DFT results

When B4 V1 Zr1 [P6/mmm] is calculated with r²SCAN, the ratio of absorption cross-section to particle volume for a small sphere suspended in water at wavelengths of 400 to 700 nm is 17 μm²/μm³ and the ratio of absorption cross-section to particle volume for a small sphere suspended in water at wavelengths of 700 to 1350 nm is 4.9 μm²/μm³. When SrRuSi2 [P21/m] is calculated with r²SCAN, the ratio of absorption cross-section to particle volume for a small sphere suspended in water at wavelengths of 400 to 700 nm is 16 μm²/μm³ and the ratio of absorption cross-section to particle volume for a small sphere suspended in water at wavelengths of 700 to 1350 nm is 9.0 μm²/μm³. When TaPt4Be3 [P4/mmm] is calculated with r²SCAN, the ratio of absorption cross-section to particle volume for a small sphere suspended in water at wavelengths of 400 to 700 nm is 15 μm²/μm³ and the ratio of absorption cross-section to particle volume for a small sphere suspended in water at wavelengths of 700 to 1350 nm is 4.9 μm²/μm³. We ran r²SCAN on Ca2ZrPd9 [P4/mmm] and found that its ratio of absorption cross-section to particle volume for a small sphere suspended in water at wavelengths of 400 to 700 nm is 13 μm²/μm³ and its ratio of absorption cross-section to particle volume for a small sphere suspended in water at wavelengths of 700 to 1350 nm is 5.3 μm²/μm³. When Sb5 Se8 [F-43m] is calculated with r2SCAN+rVV10, the ratio of absorption cross-section to particle volume for a small sphere suspended in water at wavelengths of 400 to 700 nm is 6.8 μm²/μm³ and the ratio of absorption cross-section to particle volume for a small sphere suspended in water at wavelengths of 700 to 1350 nm is 2.9 μm²/μm³. We ran r²SCAN on Ca2 O7 Pt2 [Fd-3m] and found that its ratio of absorption cross-section to particle volume for a small sphere suspended in water at wavelengths of 400 to 700 nm is 3.3 μm²/μm³ and its ratio of absorption cross-section to particle volume for a small sphere suspended in water at wavelengths of 700 to 1350 nm is 15 μm²/μm³. When C1 Ge1 Ta3 [Cmcm] is calculated with r²SCAN, the ratio of absorption cross-section to particle volume for a small sphere suspended in water at wavelengths of 400 to 700 nm is 13 μm²/μm³ and the ratio of absorption cross-section to particle volume for a small sphere suspended in water at wavelengths of 700 to 1350 nm is 3.9 μm²/μm³. We ran r2SCAN+rVV10 on O5 Pr9 Sb5 [P4/n] and found that its ratio of absorption cross-section to particle volume for a small sphere suspended in water at wavelengths of 400 to 700 nm is 11 μm²/μm³ and its ratio of absorption cross-section to particle volume for a small sphere suspended in water at wavelengths of 700 to 1350 nm is 4.3 μm²/μm³. When Y10Ge3Bi3 [P-62m] is calculated with r²SCAN, the ratio of absorption cross-section to particle volume for a small sphere suspended in water at wavelengths of 400 to 700 nm is 14 μm²/μm³ and the ratio of absorption cross-section to particle volume for a small sphere suspended in water at wavelengths of 700 to 1350 nm is 5.7 μm²/μm³. We ran r²SCAN on Pd3Ag [Pm-3m] and found that its ratio of absorption cross-section to particle volume for a small sphere suspended in water at wavelengths of 400 to 700 nm is 19 μm²/μm³ and its ratio of absorption cross-section to particle volume for a small sphere suspended in water at wavelengths of 700 to 1350 nm is 4.3 μm²/μm³. When Eu5 O7 S6 V3 [Pmmn] is calculated with r²SCAN, the ratio of absorption cross-section to particle volume for a small sphere suspended in water at wavelengths of 400 to 700 nm is 6.5 μm²/μm³ and the ratio of absorption cross-section to particle volume for a small sphere suspended in water at wavelengths of 700 to 1350 nm is 2.4 μm²/μm³. When NiPt2Sn4 [C2/m] is calculated with r²SCAN, the ratio of absorption cross-section to particle volume for a small sphere suspended in water at wavelengths of 400 to 700 nm is 13 μm²/μm³ and the ratio of absorption cross-section to particle volume for a small sphere suspended in water at wavelengths of 700 to 1350 nm is 4.1 μm²/μm³. We ran r²SCAN on MgPt2Al5 [Immm] and found that its ratio of absorption cross-section to particle volume for a small sphere suspended in water at wavelengths of 400 to 700 nm is 16 μm²/μm³ and its ratio of absorption cross-section to particle volume for a small sphere suspended in water at wavelengths of 700 to 1350 nm is 4.4 μm²/μm³. When Ge2 Mg1 Tm2 [P4/mbm] is calculated with r²SCAN, the ratio of absorption cross-section to particle volume for a small sphere suspended in water at wavelengths of 400 to 700 nm is 11 μm²/μm³ and the ratio of absorption cross-section to particle volume for a small sphere suspended in water at wavelengths of 700 to 1350 nm is 5.2 μm²/μm³. When Au1 In1 Pd2 [Fm-3m] is calculated with r²SCAN, the ratio of absorption cross-section to particle volume for a small sphere suspended in water at wavelengths of 400 to 700 nm is 29 μm²/μm³ and the ratio of absorption cross-section to particle volume for a small sphere suspended in water at wavelengths of 700 to 1350 nm is 5.2 μm²/μm³. We ran r²SCAN on Sc2RuP [Amm2] and found that its ratio of absorption cross-section to particle volume for a small sphere suspended in water at wavelengths of 400 to 700 nm is 15 μm²/μm³ and its ratio of absorption cross-section to particle volume for a small sphere suspended in water at wavelengths of 700 to 1350 nm is 4.3 μm²/μm³.